First-principles data

formula & space group & case & method & remark & result \\
\hline
cubic diamond (C) & - & substitutional O, charge -2, no free-carrier scattering, 1e20 defects/cm³ & PBEsol (partly with r2SCAN force constants) + T-matrix and Boltzmann transport & the same calculation in r2SCAN missed its lab check on dopants that give free carriers; from a small supercell, whose images affect the defect strongly & mode-averaged phonon-defect scattering rate at ν = 4 THz 0.53 ns⁻¹; mode-averaged phonon-defect scattering rate at ν = 6 THz 4.0 ns⁻¹; mode-averaged phonon-defect scattering rate at ν = 8 THz 140 ns⁻¹; mode-averaged phonon-defect scattering rate at ν = 12 THz 190 ns⁻¹; mode-averaged phonon-defect scattering rate at ν = 16 THz 140 ns⁻¹; mode-averaged phonon-defect scattering rate at ν = 24 THz 120 ns⁻¹ \\
beta-Si$_3$N$_4$ & P6$_3$/m & B incorporated on the Si sublattice, charge -1, no free-carrier scattering, 1e20 defects/cm³ & HSE06 (partly with r2SCAN force constants) + T-matrix and Boltzmann transport & the same calculation in r2SCAN missed its lab check on dopants that give free carriers; the defect's scattering is probably a little low; this method makes the pure crystal's conductivity far too high & mode-averaged phonon-defect scattering rate at ν = 2 THz 0.092 ns⁻¹; mode-averaged phonon-defect scattering rate at ν = 3 THz 0.76 ns⁻¹; mode-averaged phonon-defect scattering rate at ν = 4 THz 1.6 ns⁻¹; mode-averaged phonon-defect scattering rate at ν = 6 THz 6.9 ns⁻¹; mode-averaged phonon-defect scattering rate at ν = 8 THz 25 ns⁻¹; mode-averaged phonon-defect scattering rate at ν = 12 THz 51 ns⁻¹ \\
4H-SiC & - & Mo incorporated on the Si sublattice, 4H polytype, quasi-cubic (k) Si site, charge +2, no free-carrier scattering, 1e20 defects/cm³ & PBEsol (partly with r2SCAN force constants) + T-matrix and Boltzmann transport & the same calculation in r2SCAN missed its lab check on dopants that give free carriers; the defect's scattering is probably a little low; from a small supercell, whose images affect the defect strongly & mode-averaged phonon-defect scattering rate at ν = 2 THz 0.98 ns⁻¹; mode-averaged phonon-defect scattering rate at ν = 3 THz 8.1 ns⁻¹; mode-averaged phonon-defect scattering rate at ν = 4 THz 110 ns⁻¹; mode-averaged phonon-defect scattering rate at ν = 6 THz 240 ns⁻¹; mode-averaged phonon-defect scattering rate at ν = 8 THz 100 ns⁻¹; mode-averaged phonon-defect scattering rate at ν = 12 THz 95 ns⁻¹ \\
AlN & - & O incorporated on the N sublattice, charge -1, O relaxed off the site, no free-carrier scattering, 1e20 defects/cm³ & PBEsol (partly with r2SCAN force constants) + T-matrix and Boltzmann transport & the same calculation in r2SCAN missed its lab check on dopants that give free carriers; the defect's scattering is probably a little low & mode-averaged phonon-defect scattering rate at ν = 2 THz 8.6 ns⁻¹; mode-averaged phonon-defect scattering rate at ν = 3 THz 210 ns⁻¹; mode-averaged phonon-defect scattering rate at ν = 4 THz 48 ns⁻¹; mode-averaged phonon-defect scattering rate at ν = 6 THz 100 ns⁻¹; mode-averaged phonon-defect scattering rate at ν = 8 THz 110 ns⁻¹; mode-averaged phonon-defect scattering rate at ν = 12 THz 110 ns⁻¹ \\
InP & - & Ge incorporated on the In sublattice, charge +1, no free-carrier scattering, 1e20 defects/cm³ & PBEsol (partly with r2SCAN force constants) + T-matrix and Boltzmann transport & the same calculation in r2SCAN missed its lab check on dopants that give free carriers; the defect's scattering is probably a little low & mode-averaged phonon-defect scattering rate at ν = 0.5 THz 0.020 ns⁻¹; mode-averaged phonon-defect scattering rate at ν = 1 THz 0.54 ns⁻¹; mode-averaged phonon-defect scattering rate at ν = 1.5 THz 7.7 ns⁻¹; mode-averaged phonon-defect scattering rate at ν = 2 THz 38 ns⁻¹; mode-averaged phonon-defect scattering rate at ν = 3 THz 38 ns⁻¹ \\
Si & - & substitutional Be, charge -2, no free-carrier scattering, 1e20 defects/cm³ & PBEsol (partly with r2SCAN force constants) + T-matrix and Boltzmann transport & the same calculation in r2SCAN missed its lab check on dopants that give free carriers & mode-averaged phonon-defect scattering rate at ν = 1 THz 0.042 ns⁻¹; mode-averaged phonon-defect scattering rate at ν = 1.5 THz 0.22 ns⁻¹; mode-averaged phonon-defect scattering rate at ν = 2 THz 0.71 ns⁻¹; mode-averaged phonon-defect scattering rate at ν = 3 THz 7.3 ns⁻¹; mode-averaged phonon-defect scattering rate at ν = 4 THz 24 ns⁻¹; mode-averaged phonon-defect scattering rate at ν = 6 THz 27 ns⁻¹ \\
ZnInGaO$_4$ & R3m & W incorporated on the Ga sublattice, ordered model, charge +3, no free-carrier scattering, 1e20 defects/cm³ & r2SCAN + T-matrix and Boltzmann transport & this method missed its lab check on dopants that give free carriers; the defect's scattering is probably a little low; the real, disordered material conducts heat much less well & mode-averaged phonon-defect scattering rate at ν = 0.5 THz 0.043 ns⁻¹; mode-averaged phonon-defect scattering rate at ν = 1 THz 0.78 ns⁻¹; mode-averaged phonon-defect scattering rate at ν = 1.5 THz 5.4 ns⁻¹; mode-averaged phonon-defect scattering rate at ν = 2 THz 36 ns⁻¹; mode-averaged phonon-defect scattering rate at ν = 3 THz 80 ns⁻¹; mode-averaged phonon-defect scattering rate at ν = 4 THz 84 ns⁻¹ \\
AlSb & - & Zn incorporated on the Al sublattice, charge -1, no free-carrier scattering, 1e20 defects/cm³ & HSE06 (partly with r2SCAN force constants) + T-matrix and Boltzmann transport & the same calculation in r2SCAN missed its lab check on dopants that give free carriers; the defect's scattering is probably a little low & mode-averaged phonon-defect scattering rate at ν = 0.5 THz 0.011 ns⁻¹; mode-averaged phonon-defect scattering rate at ν = 1 THz 0.32 ns⁻¹; mode-averaged phonon-defect scattering rate at ν = 1.5 THz 11 ns⁻¹; mode-averaged phonon-defect scattering rate at ν = 2 THz 39 ns⁻¹; mode-averaged phonon-defect scattering rate at ν = 3 THz 25 ns⁻¹ \\